Simulation summary

| crystal | space group | case | functional | DOS near EF (about ±0.4 eV) [states/eV per atom] |
|---|---|---|---|---|
| Sc2Hf5ZrN8 | I4/mmm | at 6 GPa | vdW-DF3-opt2 | 0.282 |